With HSE06 on r2SCAN geometries, we obtain for an O atom (bonded to 1 In, 1 Ga and 1 Zn; 2.51 Å from the defect) at interstitial H (charge +1; as a hydroxyl; nearest metals Ga at 2.6 Å, In at 2.8 Å, Ga at 2.9 Å, Zn at 3.0 Å and Zn at 3.4 Å) in amorphous InGaZnO4 of low density (4.75 g/cm³) (remark: such values missed their lab check; a learned potential made the glass) a ¹⁷O quadrupole coupling C_Q (eQV_zz/h) of 3.93 MHz.
With r2SCAN, we obtain for an O atom (bonded to 3 In and 1 Ga at 2.02 to 2.36 Å) in amorphous In-Ga mixed oxide with a molar In-to-Ga ratio of 3:1 (quenched sample no. 1, free of defects) (remark: such values missed their lab check; a learned potential made the glass) a ¹⁷O quadrupole coupling C_Q (eQV_zz/h) of -2.52 MHz and an electric field gradient asymmetry parameter of 0.03.
With r2SCAN with semicore states, we obtain for an O atom (bonded to 3 In and 1 Zn at 2.01 to 2.44 Å) in a-InGaZnO (In:Ga:Zn = 5:1:3) (quenched sample no. 3, free of defects) (remark: such values missed their lab check; a learned potential made the glass) a ¹⁷O quadrupole coupling C_Q (eQV_zz/h) of -2.57 MHz.
With HSE06 on r2SCAN geometries, we obtain for an O atom (of a hydroxyl; neighbours In at 2.16 Å (which has 5 O), In at 2.43 Å (6 O), In at 2.44 Å (6 O); H at 0.978 Å; 0.98 Å from the defect) at interstitial H (charge -1; as a hydroxyl; nearest metals In at 2.7 Å, In at 2.7 Å, In at 2.8 Å, In at 3.0 Å and In at 3.1 Å) in In2O3 with an amorphous structure (remark: such values missed their lab check; a learned potential made the glass; it may ionize in a larger cell; metals trap two of the electrons, and in HSE06 such forms are almost never as stable as charge +1) a ¹⁷O quadrupole coupling C_Q (eQV_zz/h) of -6.05 MHz and an electric field gradient asymmetry parameter of 0.60.
With HSE06 on r2SCAN geometries, we obtain for an O atom (bonded to 4 In; to 4 In and 1 Zn without the defect; 2.82 Å from the defect) at an O vacancy holding one H (charge +1; as H on metal; the missing O was bonded to 2 In, 1 Ga and 1 Zn; nearest metals Zn at 2.0 Å, In at 2.1 Å, Ga at 2.3 Å, In at 2.5 Å and Zn at 3.2 Å) in a-InGaZnO (In:Ga:Zn = 3:1:2) (remark: such values missed their lab check; a learned potential made the glass) a ¹⁷O quadrupole coupling C_Q (eQV_zz/h) of -2.55 MHz.
With r2SCAN, we obtain for an O atom (bonded to 2 In and 1 Ga at 1.87 to 2.53 Å) in a-InGaZnO (In:Ga:Zn = 2:2:1) (quenched sample no. 5, free of defects) (remark: such values missed their lab check; a learned potential made the glass) a ¹⁷O quadrupole coupling C_Q (eQV_zz/h) of 3.41 MHz and an electric field gradient asymmetry parameter of 0.73.
Calculations on an O atom (bonded to 1 In and 3 Zn at 1.91 to 2.13 Å) in a-InGaZnO (In:Ga:Zn = 4:2:3) (quenched sample no. 1, free of defects) with r2SCAN with semicore states (remark: such values missed their lab check; a learned potential made the glass) yield a ¹⁷O quadrupole coupling C_Q (eQV_zz/h) of -2.34 MHz.
With LAK on r2SCAN geometries, we obtain for an O atom (bonded to 1 In and 3 Zn at 1.97 to 2.17 Å) in a-InGaZnO (In:Ga:Zn = 1:1:4) (quenched sample no. 2, free of defects) (remark: such values missed their lab check; a learned potential made the glass) a ¹⁷O quadrupole coupling C_Q (eQV_zz/h) of -1.32 MHz.